Simulation summary

At the DFT-PBEsol level, a neutral phosphorus vacancy defect (Vac_{P}) (site 3 of 3) in Ga6P3As2Sb [Pmm2] (pure-element reservoirs, 24-atom supercell) shows an E_f of 2.46 eV.

At the DFT (r2SCAN) level, a neutral Cu-on-Sn antisite in a sheet of Cu2SnBr6 (36-atom cell, from the pure elements) shows an E_f of 2.41 eV.

At the DFT-PBEsol level, a neutral aluminum interstitial (Al_{i}) in V-Al compound VAl12 [Im-3] (aluminum-rich, 52 atoms/cell) (remark: doubtful) shows an E_f of 1.69 eV.

According to DFT (r2SCAN), a neutral hafnium interstitial (Hf_{i}) in Hf2Ti4In2C (hafnium titanium indium carbide) [I4/mmm] (pure-element reservoirs, 36-atom supercell) has an E_f of 4.50 eV.

According to hybrid DFT (HSE06), a neutral nitrogen vacancy defect (Vac_{N}) (next to 3 Ge and 1 Zr) in Zr3Ge3N8 [Imm2] (pure-element reservoirs, 28-atom supercell) (remark: doubtful: it includes the strain energy of another functional's geometry) has an E_f of 1.68 eV.

According to DFT-PBEsol, a neutral tin interstitial (Sn_{i}) in Sn8Ge7Si [P3m1] (pure-element reservoirs, 48-atom supercell) has an E_f of 1.11 eV.

At the DFT (LDA) level, a neutral Al vacancy (site 1 of 2) in Co2NiCuAl4 [Amm2] (32-atom cell, from the pure elements) (remark: doubtful: it includes the strain energy of another functional's geometry) shows an E_f of 1.81 eV.

At the r2SCAN+rVV10 level, a neutral selenium vacancy defect (Vac_{Se}) (site 2 of 7) in MgZn6Se7 (magnesium zinc selenide) [R3m] (pure-element reservoirs, 42-atom supercell) shows an E_f of 3.90 eV.

At the DFT-PBEsol level, a neutral cesium vacancy defect (Vac_{Cs}) (10-fold site) in Cs3PdH5 (cesium palladium hydride) [P4/mbm] (pure-element reservoirs, 36-atom supercell) shows an E_f of 2.80 eV.

According to SevenNet-l3i5 (machine-learned potential), neutral platinum on the iron site (Pt_{Fe}) in Cr-Fe-Pt compound Cr2FePt9 [P4/mmm] (pure-element reservoirs, 48-atom supercell) has an E_f of 0.56 eV.

According to PET-OMat-S (machine-learned potential), a neutral Y-on-Mo antisite in Y3MoC3 [Cmcm] (28-atom cell, from the pure elements) has an E_f of 2.65 eV.

At the r2SCAN+rVV10 level, neutral platinum on the iron site (Pt_{Fe}) in Fe-Pt-Ni compound FePt4Ni3 [I4/mmm] (pure-element reservoirs, 32-atom supercell) (remark: doubtful: it includes the strain energy of another functional's geometry) shows an E_f of 1.02 eV.

At the PET-MAD-S 1.6 (machine-learned potential) level, neutral germanium on the silicon site (Ge_{Si}) (next to 3 Ge and 1 Sn) in Si2GeSn [P1] (pure-element reservoirs, 32-atom supercell) shows an E_f of -0.14 eV.

According to hybrid DFT (HSE06), a neutral iridium vacancy defect (Vac_{Ir}) in Ir-Au-Zn compound Ir2AuZn3 [Cmmm] (pure-element reservoirs, 24-atom supercell) (remark: doubtful: it includes the strain energy of another functional's geometry) has an E_f of 0.85 eV.

According to DFT (r2SCAN), a neutral Hf vacancy in HfNi3Ge2 [P63/mmc] (36-atom cell, from the pure elements) has an E_f of 3.08 eV.

According to DFT-PBEsol, a neutral titanium vacancy defect (Vac_{Ti}) (next to 4 Co, 4 Ru, 1 Ta and 5 Ti) in Ti-Ta-Ru-Co compound Ti3Ta2Ru4Co [P4mm] (pure-element reservoirs, 40-atom supercell) has an E_f of 2.60 eV.

According to DFT (r2SCAN), a neutral S vacancy in Cd3S2Se [Immm] (30-atom cell, from the pure elements) has an E_f of 2.71 eV.

At the DFT (r2SCAN) level, a neutral O interstitial in Ba2MgF6 [P-3m1] (27-atom cell, from the pure elements) shows an E_f of 3.44 eV.

According to PET-OMat-S (machine-learned potential), a neutral selenium vacancy defect (Vac_{Se}) in K2PdSe2 (potassium palladium selenide) [Immm] (pure-element reservoirs, 35-atom supercell) has an E_f of 2.36 eV.

At the r2SCAN+SOC level, a neutral Ir-on-Ru antisite in Mo5RuIrAl [Pmm2] (32-atom cell, from the pure elements) (remark: doubtful: it includes the strain energy of another functional's geometry) shows an E_f of -0.12 eV.

At the SOGGA level, a neutral scandium vacancy defect (Vac_{Sc}) (14-fold site) in Sc3Ru4Si (scandium ruthenium silicide) [P4/mmm] (pure-element reservoirs, 32-atom supercell) (remark: doubtful: it includes the strain energy of another functional's geometry) shows an E_f of 5.06 eV.

According to DFT (r2SCAN), neutral molybdenum on the manganese site (Mo_{Mn}) in Mo-Mn-Ir compound MoMnIr2 [P4/mmm] (pure-element reservoirs, 32-atom supercell) (remark: doubtful: it includes the strain energy of another functional's geometry) has an E_f of 0.32 eV.

According to optB88-vdW, neutral carbon on the boron site (C_{B}) in CaPt2B2C [I4/mmm] (pure-element reservoirs, 30-atom supercell) (remark: doubtful: it includes the strain energy of another functional's geometry) has an E_f of 2.02 eV.

At the r2SCAN+SOC level, a neutral Ba vacancy (next to 10 Ba and 2 Ca) in Ba7Ca [Fm-3m] (32-atom cell, Ba-rich) (remark: doubtful: it includes the strain energy of another functional's geometry) shows an E_f of 1.03 eV.

At the r2SCAN+SOC level, a neutral Pb interstitial in Pb7S5Se2 [P-1] (28-atom cell, from the pure elements) (remark: doubtful: it includes the strain energy of another functional's geometry) shows an E_f of 2.27 eV.

According to DFT-PBEsol, a neutral Nb interstitial in CaNb3O8 [Cm] (36-atom cell, from the pure elements) has an E_f of 1.43 eV.

According to r2SCAN+SOC, a neutral Pd vacancy (next to 6 Nb and 6 Pd) in Nb4Pd5 [I4/mmm] (27-atom cell, Nb-rich) has an E_f of 1.51 eV.

At the hybrid DFT (HSE06) level, a neutral carbon interstitial (C_{i}) in Y6CSe5 [C2/m] (pure-element reservoirs, 36-atom supercell) (remark: doubtful: it includes the strain energy of another functional's geometry) shows an E_f of -0.55 eV.

According to DFT-PBEsol, a neutral Ga vacancy in PtPdAgGa [P4mm] (32-atom cell, from the pure elements) (remark: doubtful) has an E_f of 1.91 eV.

At the hybrid DFT (HSE06) level, a neutral copper vacancy defect (Vac_{Cu}) (site 7 of 7) in Rh-Au-Cu compound RhAuCu14 [Amm2] (pure-element reservoirs, 48-atom supercell) (remark: doubtful: it includes the strain energy of another functional's geometry) shows an E_f of 1.03 eV.

According to r2SCAN+SOC, a neutral sulfur vacancy defect (Vac_{S}) (site 5 of 5) in a sheet of WMo2S5Te (pure-element reservoirs, 27-atom supercell) (remark: doubtful: it includes the strain energy of another functional's geometry) has an E_f of 2.85 eV.

According to SevenNet-0 (machine-learned potential), a neutral Mo vacancy in Ti3Mo3Ge2Si [P31m] (27-atom cell, from the pure elements) has an E_f of 1.19 eV.